Mg2OS [I-42d, tetragonal] by r²SCAN → frequency of the highest optical mode at Γ in the computed cell 496.4 cm^-1
NaLiHgSiSe4 [I-4, tetragonal] by PET-OMAD-S+D3(BJ) (machine-learned potential) → frequency of the highest optical mode at Γ in the computed cell 440.5 cm^-1
CsRb3C4N4 [Fmm2, orthorhombic] by MACE-MPA-0 (machine-learned potential) → frequency of the highest optical mode at Γ in the computed cell 2133 cm^-1, excess enthalpy over a mechanical mixture of Pmmn RbCN and Pmmn CsCN 3.993 meV per atom
Fr2CsScF6 [I4/m, tetragonal] by GGA-PBEsol → frequency of the highest optical mode at Γ in the computed cell 484.5 cm^-1
MnHgCl2 [C2/m, monoclinic], (010) biaxial strain, ε = +0.8% by HSE (remark: doubtful: it relaxed to a cell whose proportions differ from the given one's by over 8%) → frequency of the highest optical mode at Γ in the computed cell 264.8 cm^-1, largest single-site spin moment (m_max) 4.623 μ_B, energy difference ΔE with respect to the unstrained lattice 0.202 meV per atom, average in-plane stress (tensile positive) 0.135 GPa
Ba2Bi2O2TeS2 [C2/m, monoclinic] by HSE → frequency of the highest optical mode at Γ in the computed cell 578.1 cm^-1
Pt3Cu2Ga [P2/m] by MACE-MPA-0 (machine-learned potential) → frequency of the highest optical mode at Γ in the computed cell 210.2 cm^-1
BaSrTiSeS3 [P2_1, monoclinic] by GGA-PBEsol → frequency of the highest optical mode at Γ in the computed cell 466.4 cm^-1
RaAl2Br6 [R3, rhombohedral] by HSE06+D3(BJ) → frequency of the highest optical mode at Γ in the computed cell 462.3 cm^-1
NaAgCaPbCl6 [R3, rhombohedral] by r²SCAN → frequency of the highest optical mode at Γ in the computed cell 230.4 cm^-1, excess enthalpy over a mechanical mixture of R3 Na2CaPbCl6 and R3 Ag2CaPbCl6 1.441 meV per atom
Si2GeC [Cm, monoclinic] by PET-OMat-S (machine-learned potential) → frequency of the highest optical mode at Γ in the computed cell 767.8 cm^-1
ordered GaSe0.5S1.5 [P1, triclinic] by r²SCAN → frequency of the highest optical mode at Γ in the computed cell 401.0 cm^-1, excess enthalpy over a mechanical mixture of P1 GaSe2 and P1 GaS2 -16.05 meV per atom